* cubic Mo$_{7}$SF$_{48}$ [Im-3m], (111) face: r2SCAN+rVV10 surface energy 0.0 J/m2
* rhombohedral InYTe$_{2}$ [R-3m], (0001) face: r2SCAN surface energy 0.1 J/m2